Simulation summary

Formula & Symmetry & System & Functional & Result \\
\hline
sodium copper titanium sulfide NaCuTiS3 & Pnma, no. 62 & - & r²SCAN+rVV10 & net moment 0.0 μB/atom \\
Ba-Bi compound Ba5Bi3 & P63/mcm, no. 193 & - & DFT-r2SCAN & volume 45 Å³/atom \\
zirconium iron silicide Zr2Fe3Si & P63/mmc, no. 194 & (0001)-oriented surface, slab: large & learned potential, on a structure that it relaxed and DFT didn't & adsorption energy of COOH by a learned potential, on a structure that it relaxed and DFT didn't -2.19 eV; adsorption energy of HCOO by a learned potential, on a structure that it relaxed and DFT didn't -3.39 eV; adsorption energy of COOH less that of HCOO by a learned potential, on a structure that it relaxed and DFT didn't 1.207 eV \\
Zr3O3N2(110) surface & Cmcm, no. 63 & - & DFT-r2SCAN & surface energy 1.1 J/m2 \\
barium gallium nitride Ba3Ga3N5 & C2/c, no. 15 & (001)-oriented surface & DFT-r2SCAN & surface energy 0.8 J/m2 \\
Nb2GeC MAX phase & P63/mmc, no. 194 & neutral vacancy on the carbon sublattice, in the carbon-rich limit & DFT-r2SCAN & defect formation energy 2.2 eV \\
orthorhombic YAlO3 & - & start: r²SCAN & GW (G₀W₀@r²SCAN) & calculated band gap 8.4 eV \\
Ti-Mo compound TiMo5 & C2/m, no. 12 & - & DFT-r2SCAN & density 9.36 g/cm³; energy above competing phases 2 meV/atom; cohesive energy 5.59 eV/atom; states at Fermi level 0.53 per eV per atom \\
titanium germanide Ti2Ge3 & Cmce, no. 64 & (150)-oriented surface & DFT-r2SCAN & work function 4.3 eV \\
zirconium gallium carbide Zr2GaC & P63/mmc, no. 194 & (20-21)-oriented surface & DFT-r2SCAN & surface energy 1.9 J/m2 \\
In15CrSe16S8 & Cm, no. 8 & - & r²SCAN+rVV10 & shear modulus 8 GPa; Young's modulus 21 GPa \\
SiAs & P-3m1, no. 164 & - & r²SCAN+D4 & energy of formation -0.1 eV/atom \\
SmMgPt & P-62m & (21-30) surface & DFT-r2SCAN & surface energy 1.1 J/m2 \\
scandium hafnium nitride ScHf6N & C2/c, no. 15 & (312)-oriented surface & DFT-r2SCAN & surface energy 1.9 J/m2 \\
Y-Au compound Y7Au3 & P63mc, no. 186 & - & DFT-r2SCAN & calculated band gap 0.0 eV \\
zinc molybdenum oxide Zn3Mo2O9 & P21/m, no. 11 & - & DFT-PBEsol & calculated band gap 2.9 eV \\